Calculated properties

Task: estimate the r2SCAN+rVV10 result for Rb₄GaBr₇ (space group C2).
Answer: m*_DOS (electrons) 1.1 m₀, effective density of states in the conduction band at 300 K 3e+19 per cm³, energy separation to the next conduction band 1.74 eV, effective mass of a hole (m*_h) 19 m₀, density of states effective mass of holes 12 m₀ and valence band effective density of states N_v at 300 K 1.1e+21 per cm³

Task: estimate the r2SCAN meta-GGA result for NaOH (space group Pbcm).
Answer: energy separation between the two highest valence bands 0.00 eV

Q: What does r2SCAN meta-GGA give for La₄MgNi₂ (space group Cc)?
A: The maximum ρλ over the transport axes is 42.3 ×10⁻¹⁶ Ω m².

Task: estimate the r2SCAN meta-GGA result for CoBe₃ (space group I4/mmm).
Answer: CIE L* 77, redness (a*) 2, b* 5 and metric chroma C*_ab 5

Task: estimate the r2SCAN meta-GGA result for EuNb₈O₁₄ (space group Pbam).
Answer: DOS at E_F 0.18 per eV per atom

Q: What does r2SCAN meta-GGA give for Pt2AuZn3 (space group P4/mmm)?
A: The imaginary dielectric function ε_2 (interband only) at 3 eV is 9.8 and the imaginary dielectric function ε_2 (interband only) at 5 eV is 6.9.

Q: What does r2SCAN meta-GGA give for Zr₄MnNiAs₂ (space group Pm)?
A: The formation energy per atom is -0.81 eV atom⁻¹.

Q: What does r2SCAN meta-GGA give for Ag₃Zn₅ (space group Cmmm)?
A: The imaginary dielectric function ε_2 (interband only) at 0.5 eV is 47, the imaginary dielectric function ε_2 (interband only) at 0.75 eV is 21, the imaginary dielectric function ε_2 (interband only) at 1 eV is 8.5, the imaginary dielectric function ε_2 (interband only) at 1.25 eV is 7.7, the imaginary dielectric function ε_2 (interband only) at 1.5 eV is 11 and the imaginary dielectric function ε_2 (interband only) at 2 eV is 18.

Q: What does r2SCAN meta-GGA give for TlMnHfS₃ (space group Cmcm)?
A: The average Bader charge of Tl is 0.65 e, the average Bader charge of Mn is 0.99 e, the average Bader charge of Hf is 2.06 e and the average Bader charge of S is -1.23 e.

Q: What does r2SCAN meta-GGA give for LaPt₂Au₃ (space group Imm2)?
A: The modulus of elasticity in shear is 48.7 GPa, the elastic modulus is 132 GPa, the Poisson ratio (ν) is 0.35, the crystallographic density D_x is 16 g cm⁻³, the hydrostatic bulk modulus is 148 GPa and the universal anisotropy index A^U is 0.43.

Task: estimate the r2SCAN meta-GGA result for TlLa(CO₃)₂ (space group C2/c).
Answer: carbon electric field gradient (V_zz) 2.91 ×10²¹ V/m² and (V_xx − V_yy)/V_zz at the C site 0.19

Q: What does r2SCAN+rVV10 give for GaTeSe2 (space group P1)?
A: The average Bader charge of Ga is 1.01 e, the average Bader charge of Te is 0.21 e and the average Bader charge of Se is -0.61 e.

Q: What does r2SCAN meta-GGA give for Hf5TiN5 (space group C2/m)?
A: The reflectance at 450 nm is 52 %, the reflectance at 550 nm is 50 %, the reflectance at 633 nm is 56 % and the reflectance at 650 nm is 59 %.

Q: What does HSE06 hybrid DFT give for Na3Ni5O10 (space group P-1)?
A: The calculated lowest direct bandgap is 2.15 eV.

Task: estimate the r2SCAN meta-GGA result for Ca₂N₂I (space group C2/c).
Answer: calculated lowest direct bandgap 0.41 eV and calculated E_g (with SOC) 0.22 eV

Task: estimate the r2SCAN meta-GGA result for Sc₂RhGa (space group P4/mmm).
Answer: average Bader charge of Sc 1.51 e, average Bader charge of Rh -1.77 e and average Bader charge of Ga -1.26 e